According to DFT-PBEsol, the (101) face of Ba5MgSr4 (P4/mmm) (12.9-Å-thick slab) has an electron work function of 2.43 eV.
According to MACE-MPA-0 (machine-learned potential), Mo2Rh4CoNi (Ima2) has a shear sound speed (polycrystalline) of 3.422 km s⁻¹ and an elastic Debye temperature θ_D of 476.4 K.